transition-state theory on rev-vdW-DF2//r2SCAN+rVV10 gives the reaction Mo(MeCp)(CO)(NO)* + H2 → MoH(CO)(NO)* + MeCpH on amorphous MoO3 with 4.1 OH per nm² (a model of molybdenum's native oxide), carrying the product of Mo(MeCp)(CO)2(NO) → Mo(MeCp)(CO)(NO)* + CO (1.46 nm² cell, gas at 10 Pa) (remark: not checked against measurements; a higher saddle may lie on the way; a lower path may exist; a spin crossing wasn't calculated; its electronic state is in doubt; one patch of a glass that a learned potential made; the precursor's own reaction is doubtful) a lg(r$_{net}$ / s⁻¹) per site, competing pathways excluded, T = 150 °C of -15.9, a lg(r$_{net}$ / s⁻¹) per site, competing pathways excluded, T = 250 °C of -12.2, a lg(r$_{net}$ / s⁻¹) per site, competing pathways excluded, T = 350 °C of -9.7 and a lg(r$_{net}$ / s⁻¹) per site, competing pathways excluded, T = 450 °C of -7.9.